Computed values

HSE predicts that Tc on Hf's site in monoclinic HfO2 (P21/c) (net spin 1 μB at charge -4 and 0 μB at charge -5) (remark: one charge is never the lowest (negative U); the host also self-traps holes; such values missed their lab check) has an emission FWHM at 0 K for hole capture in charge state -5 of 0.48 eV.
HISS gives Si-site Ta in β-silicon nitride (total spin moment of 0 μB in the +1 charge state and 1 μB in the 0 charge state) (remark: such values missed their lab check) a FWHM at 0 K of the luminescence from electron capture by a centre of charge +1 of 0.52 eV and an emission FWHM at 0 K for hole capture in charge state 0 of 0.53 eV.
r²SCAN predicts that interstitial W in 4H-SiC (P63mc) (net spin 1 μB at charge +3 and 0 μB at charge +2) (remark: such values missed their lab check) has a FWHM at 0 K of the luminescence from electron capture by a centre of charge +3 of 0.33 eV.
r²SCAN gives the S–H complex (S(Si)–H(i)) in Si (silicon) (total spin moment of 0 μB in the +1 charge state and 1 μB in the 0 charge state) (remark: depends on the cell's size; such values missed their lab check) an emission FWHM at 0 K for hole capture in charge state 0 of 0.07 eV.
HISS predicts that Li on Ga's site in wurtzite GaN (P63mc) (net spin 2 μB at charge 0 and 1 μB at charge -1) (remark: such values missed their lab check) has a FWHM at 0 K of the luminescence from electron capture by a centre of charge 0 of 0.48 eV.
DD-r2SCAN gives W on Zr's site in monoclinic ZrO2 (P21/c) (net spin 1 μB at charge +1 and 2 μB at charge 0) (remark: the host also self-traps holes; such values missed their lab check) an emission FWHM at 0 K for hole capture in charge state 0 of 0.55 eV.
r²SCAN predicts that Si-site Co in zinc blende GeSi (chemically ordered alloy, total spin moment of 2 μ_B in the -1 charge state and 3 μ_B in the -2 charge state) (remark: such values missed their lab check) has a FWHM at 0 K of the luminescence from electron capture by a centre of charge -1 of 0.08 eV and an emission FWHM at 0 K for hole capture in charge state -2 of 0.05 eV.
HSE predicts that an Au interstitial in α-aluminum oxide (spin-polarized, total moment 0 μB at charge state +1 and 1 μB at charge state 0, not the lowest-energy structure but a metastable one at charge state +1) (remark: one charge is never the lowest (negative U); such values missed their lab check) has a FWHM at 0 K of the luminescence from electron capture by a centre of charge +1 of 0.62 eV and an emission FWHM at 0 K for hole capture in charge state 0 of 0.61 eV.